Computed values

r2SCAN+rVV10 with HSE06 band edges run on tetragonal AlGaAs2 (100) [zincblende (110)] on cubic CdS (110) (remark: not checked against measurements) finished: VBO (AlGaAs2 − CdS) = 1.25 eV, CBO (AlGaAs2 − CdS) = 0.89 eV